Computed values

Mg₃Pd₄Bi intermetallic (space group Im3̄m)
functional: r²SCAN
shear modulus: 30 GPa
Young's modulus: 82 GPa

InSbTe₃ (space group P2₁/m)
functional: r2SCAN+rVV10
shear modulus: 15 GPa
Young's modulus: 39 GPa

Mg3IrO6 (space group R-3)
functional: r²SCAN
shear modulus: 70 GPa
Young's modulus: 180 GPa

thallium scandium sulfide (TlScS₂) (space group P6₃/mmc)
functional: r2SCAN+rVV10
shear modulus: 33 GPa
Young's modulus: 84 GPa